Calculated properties

Within a mean-field microkinetic model on rev-vdW-DF2 (worse than guessing on published processes), the Ni2Al3 film grown by thermal ALD from sequential Ni(CH2CHCH2)2 and Al(CH3)3 exposures, in that order, on Al-terminated Ni2Al3(10-11) (doses: 10 Pa for 2 s then 100 Pa for 10 s, with 5 s purges) (remark: this model missed its lab check; growth from the precursor alone may be false; the precursor already loosens a ligand as it lands; the model has no sink for the precursor's carbon, so any that stays limits growth; saturation is unsure, as dense layers rebuild the surface; no growth of Ni2Al3, with solid C favoured; that may be false, as this functional puts deposition too far uphill) is found to have a net Al atom uptake per ALD cycle at 100 °C of 0.00 atoms/nm², a net Ni atom uptake per ALD cycle at 100 °C of 0.0068 atoms/nm², a net Al atom uptake per ALD cycle at 200 °C of 0.00 atoms/nm² and a net Ni atom uptake per ALD cycle at 200 °C of 0.00 atoms/nm².